## B2 NiMn(110) surface, 10.1 Å film
vdW-DF2 results
remark: doubtful: it includes the strain energy of another functional's geometry
γ_surf: 1.5 J/m2

## MoNi(101) surface (P4/mmm, no. 123), 12.8 Å film
SevenNet-0 (machine-learned potential) results
γ_surf: 2.2 J/m2

## Mg3SSe2(11-20) surface (P3m1, no. 156), 8.3 Å film
MS2 results
remark: doubtful: it includes the strain energy of another functional's geometry
γ_surf: 0.5 J/m2

## InGa2As3(010) surface (Imm2, no. 44), 6.2 Å film
PBE results
γ_surf: 0.6 J/m2

## CuPt-ordered Ga2AsSb(11-20) surface, 8.5 Å film
PBE+D3(BJ) results
remark: doubtful: it includes the strain energy of another functional's geometry
γ_surf: 0.7 J/m2

## ZrNF(001) surface (P21/c, no. 14), 5.3 Å film
PET-OMAD-S (machine-learned potential) results
γ_surf: 2.1 J/m2

## fct CoPt(110) surface, 7.6 Å film
PBE results
γ_surf: 2.2 J/m2

## CdSb4(001) surface (P21/c, no. 14), 13.6 Å film
PBE results
γ_surf: 0.3 J/m2